Computed values

Within HSE06, Ti_Si in an amorphous HfO2/amorphous SiO2 stack between TiN(001) electrodes with 1.7 excess O per nm² (2.8 Å from the electrode's outer plane at interface 2 (with the amorphous SiO2), at a site bonded to 4 O, 8.6×10¹³ per cm²) (remark: one site in one model) is found to have a number of Bader electrons that the electrode gains from the defect of 0.02 and a Bader charge of the Ti atom of 2.33 e.